DFT results

Within hybrid DFT (HSE06), WAs₂ (C2/m) ((010) in-plane biaxial strain of +2.4%, no out-of-plane cell relaxation) is found to have a calculated band gap of 0.00 eV.
Within DFT-PBEsol, In₃Ga₂P₄Sb (R3m) is found to have a lowest q = 0 optical phonon frequency ν_opt (minus sign if imaginary) of 26.97 cm^-1.
In₂AlGaS₂Te₂ (Pm) was studied in DFT-PBEsol, where its average volume per atom equals 25.3 Å3/atom.
Within DFT (r2SCAN), CaZrIr₂ (P4/mmm) ((001) biaxial strain, ε = -3%) is found to have a lowest q = 0 optical phonon frequency ν_opt (minus sign if imaginary) of 88.02 cm^-1.
Within DFT (r2SCAN), Sc₄HfTiIn₆ (I4/mmm) ((001) biaxial strain, ε = +0.75%) is found to have a lowest q = 0 optical phonon frequency ν_opt (minus sign if imaginary) of 66.94 cm^-1.
Within DFT-PBEsol, ordered Si₀.₆₂₅Ge₀.₃₇₅ (P4̄3m) (remark: doubtful: two programs disagree under PBEsol) is found to have a mixing energy relative to Ge and Si in the Fd3̄m structure of 13.12 meV/atom.
Sn₇S₂SeTe₄ (R3m) (constrained to the Ge₇S₂SeTe₄ lattice) was studied in DFT (r2SCAN), where its DOS within ~0.4 eV of E_F equals 0.172 states/eV per atom.
Within DFT (r2SCAN), MoRh₂ (Immm) is found to have a formation energy from the elements of -0.18 eV/atom.
Within rVV10, PNO₂F₆ (C2/m) (remark: doubtful) is found to have a lattice constant a of 8.680 Å.
HfIr₂Ga (I4/mmm) was studied in HSE03+SOC, where its DOS within ~0.2 eV of E_F equals 0.193 states/eV per atom and its Fermi-surface average of v_F equals 9.699 10⁵ m/s.
ZrHgSe₂ (R3m) was studied in hybrid DFT (HSE06), where its calculated band gap equals 0.53 eV.
Sr₂CN₂BrI (Cm) was studied in hybrid DFT (HSE06), where its calculated band gap equals 5.09 eV.
Cs2NiPdCoS4 (C2/m) was studied in r2SCAN0, where its average volume per atom equals 25.5 Å3/atom.
TiPdNiIn (F4̄3m) was studied in DFT (r2SCAN), where its lowest q = 0 optical phonon frequency ν_opt (minus sign if imaginary) equals 94.82 cm^-1.
Within SevenNet-0 (machine-learned potential), Mo₂PtCu (Pmm2) is found to have a lowest q = 0 optical phonon frequency ν_opt (minus sign if imaginary) of 51.08 cm^-1.
Within MACE-MPA-0 (machine-learned potential), ErGeS (P4/nmm) is found to have an elastic stiffness c44 of 44.21 GPa, a Poisson's ratio from the Hill-averaged bulk and shear moduli of 0.257, a longitudinal acoustic velocity (polycrystalline average) of 4.493 km/s, a transverse elastic wave velocity in the polycrystal of 2.570 km/s and a Θ_D (elastic) of 309.6 K.
Within DFT-PBEsol, HfTi₂Fe₆Sn₃ (Immm) is found to have a longitudinal acoustic velocity (polycrystalline average) of 6.052 km/s, a transverse elastic wave velocity in the polycrystal of 3.457 km/s and a Θ_D (elastic) of 478.7 K.
Within HSE06+D3, LaFBr2 (P63/mmc) (-0.75% uniaxial strain along [11-20]) (remark: without LO-TO splitting) is found to have a maximum zone-center phonon frequency (no LO-TO splitting) of 310 cm^-1.
ZnIn₄P₄Se (R3m) was studied in MACE-MPA-0 (machine-learned potential), where its lowest q = 0 optical phonon frequency ν_opt (minus sign if imaginary) equals 35.37 cm^-1.
Bi₄S₄Br₂ICl (Fmm2) was studied in SevenNet-l3i5+D3(BJ) (machine-learned potential) (remark: doubtful: it relaxed to a cell whose proportions differ from the given one's by over 8%), where its average volume per atom equals 30.7 Å3/atom.
Within TPSS, TiPt₂Se₅Te (Cm) (3 GPa) is found to have a DOS within ~0.2 eV of E_F of 0.187 states/eV per atom.
Cd₂Ge (Fm3̄m) was studied in PET-MAD-S 1.6 (machine-learned potential), where its G_Hill equals 14.46 GPa, its E_Hill equals 39.75 GPa, its elastic stiffness c11 equals 69.30 GPa, its elastic stiffness c12 equals 44.87 GPa, its elastic stiffness c44 equals 16.18 GPa and its Poisson's ratio from the Hill-averaged bulk and shear moduli equals 0.375.
HgMg₅S₃Se₃ (P3m1) was studied in DD-RSH-CAM, where its calculated band gap equals 3.02 eV.
Within optB88-vdW, ordered WGe₀.₅Si₁.₅ (P4/mmm) (remark: doubtful: it includes the strain energy of another functional's geometry) is found to have a formation energy from the elements of -0.05 eV/atom.
Within DFT-PBEsol, Nb₅Cr (Cmmm) (remark: without LO-TO splitting) is found to have a maximum zone-center phonon frequency (no LO-TO splitting) of 247 cm^-1.
Within WC, LiTaRuPb (F4̄3m) is found to have a direction-averaged hole mass m_h (harmonic mean) of 0.619 m_0.
Within DFT (r2SCAN), Hf₄AsN₂S (P6̄m2) (constrained to the Hf₄AuN₂S lattice) is found to have a phonon-induced electrical resistivity parallel to the basal plane at 300 K of 42.47 μΩ-cm, a phonon-induced electrical resistivity in the c direction at 300 K of 50.63 μΩ-cm, an electron-phonon coupling constant λ of 0.777 and an electron mean free path λ (300 K) of 3.626 nm.
Within HISS, W₈Hg (I4/mmm) (ε_[001] = +1.2%, uniaxial) is found to have a DOS within ~0.2 eV of E_F of 0.511 states/eV per atom, a strain energy of 2.639 meV/atom and a uniaxial stress σ (positive in tension) of 4.545 GPa.
Within hybrid DFT (HSE06), Zn4N (Pm-3m) is found to have a calculated band gap of 0.00 eV.
VSi₂I₆ (C2/m) was studied in DFT (LDA), where its effective mass of electrons equals 1.04 m_0.
Cu₄Ta₃NbO₁₂ (C2) was studied in MACE-MPA-0 (machine-learned potential), where its G_Hill equals 24.41 GPa, its E_Hill equals 64.10 GPa, its max. Γ phonon freq. (computed cell) equals 874.6 cm^-1, its mixing enthalpy with respect to C2/m CuNbO₃ and C2/m CuTaO₃ equals 1.932 meV/atom, its Poisson's ratio from the Hill-averaged bulk and shear moduli equals 0.313 and its longitudinal acoustic velocity (polycrystalline average) equals 3.816 km/s.
Within hybrid DFT (HSE06), Ca₆SnS₈ (Fm3̄m) is found to have an average volume per atom of 24.3 Å3/atom.